Computed values

With r²SCAN, we obtain for Pb₆S₂TeSe₃ in #38 (remark: doubtful: the cell and its end members may not have kept one structure) a mixing energy relative to Pb₃SSe₂ and Pb₃STe₂ in the I4/mmm structure of 12.71 meV per atom.